First-principles data

GaAl3N4 (space group I-42m), -4.5% biaxial strain in the (100) plane by PBEsol on HSE06 bands + spin-orbit coupling → electron mobility (directional average, 300 K) 443.6 cm²/(V s), mean electron mobility in the plane of strain at 300 K 423.6 cm²/(V s), electron mobility perpendicular to the strained plane at 300 K 483.7 cm²/(V s), hole mobility μ_h at 300 K (averaged over directions) 44.76 cm²/(V s), average hole drift mobility in the plane of strain at 300 K 53.05 cm²/(V s), hole mobility μ_h normal to the plane of strain at 300 K 28.17 cm²/(V s); vs experiment: Al0.75Ga0.25N (alloy, P63mc): electron mobility 26 cm²/(V s) (film, 5.6e+18 carriers per cm³, n-type, Si-doped)
BAlP2 (space group P-4m2) by PBEsol on HSE06 bands + spin-orbit coupling → electron mobility (directional average, 300 K) 250.1 cm²/(V s), ab-plane electron mobility μ_e at T = 300 K 220.5 cm²/(V s), electron mobility (∥ c, 300 K) 309.1 cm²/(V s), hole mobility μ_h at 300 K (averaged over directions) 402.1 cm²/(V s), μ_h in the basal plane at 300 K 406.4 cm²/(V s)